DFT results

r²SCAN predicts that substitutional S at the Al site of the Σ5 (210)[001] symmetric tilt grain boundary in CsCl-type RuAl (solute replacing Al at 1.0 Å from the GB plane, coverage of 1 atom per 1.19 nm²) (remark: not checked against measurements) has a segregation energy from a substitutional site in bulk RuAl (negative if bound) of -0.05 eV.